DFT results

trigonal HfSSe (space group P3m1) (P3m1 configuration, 50% heteroatomic pairs) was studied in MACE-MPA-0+D3(BJ) (machine-learned potential), where its total energy with respect to the P3m1 configuration with 25% unlike-atom pairs equals -3.674 meV per atom.
Within r²SCAN, trigonal CdZnS2 (space group P3m1) (P3m1 configuration, 38% heteroatomic pairs) is found to have a total energy with respect to the P3m1 configuration with 25% unlike-atom pairs of 0.122 meV per atom.
trigonal In4TeSe2S (space group P3m1) (P3m1 configuration, 0% heteroatomic pairs) was studied in r2SCAN+D3(BJ)-ATM (remark: doubtful: it includes the strain energy of another functional's geometry), where its total energy with respect to the P3m1 configuration with 25% unlike-atom pairs equals 0.388 meV per atom.
trigonal Cd2SSe (space group P3m1) (P3m1 configuration, 50% heteroatomic pairs) was studied in PBEsol, where its total energy with respect to the P3m1 configuration with 25% unlike-atom pairs equals 0.466 meV per atom.
trigonal In4Te2SeS (space group P3m1) (P3m1 configuration, 12% heteroatomic pairs) was studied in PBE+D3(BJ), where its total energy with respect to the P3m1 configuration with 25% unlike-atom pairs equals -0.484 meV per atom.
trigonal SnSiC2 (space group P3m1) (P3m1 configuration, 12% heteroatomic pairs) was studied in PBEsol, where its total energy with respect to the P3m1 configuration with 25% unlike-atom pairs equals 6.082 meV per atom.
Within PBEsol, trigonal GaAlN2 (space group P3m1) (P3m1 configuration, 12% heteroatomic pairs) is found to have a total energy with respect to the P3m1 configuration with 25% unlike-atom pairs of -0.910 meV per atom.
Within PBE+D3(BJ), Ga4TeSe2S (space group P3m1) (P3m1 order with 0% unlike pairs) is found to have a total energy with respect to the P3m1 configuration with 25% unlike-atom pairs of 0.248 meV per atom.
trigonal PtSSe (space group P-3m1) (P-3m1 configuration, 12% heteroatomic pairs) was studied in LDA (remark: doubtful: it includes the strain energy of another functional's geometry), where its total energy with respect to the P3m1 configuration with 25% unlike-atom pairs equals -2.532 meV per atom.
Within PET-OMAD-S (machine-learned potential), trigonal MgZnO2 (space group P3m1) (P3m1 configuration, 12% heteroatomic pairs) is found to have a total energy with respect to the P3m1 configuration with 25% unlike-atom pairs of 1.418 meV per atom.
Ga4Te2SeS (space group P3m1) (P3m1 order with 0% unlike pairs) was studied in PBE+D3(BJ), where its total energy with respect to the P3m1 configuration with 25% unlike-atom pairs equals -0.413 meV per atom.
Within PBE, trigonal Ga2NP (space group P3m1) (P3m1 configuration, 12% heteroatomic pairs) is found to have a total energy with respect to the P3m1 configuration with 25% unlike-atom pairs of -10.20 meV per atom.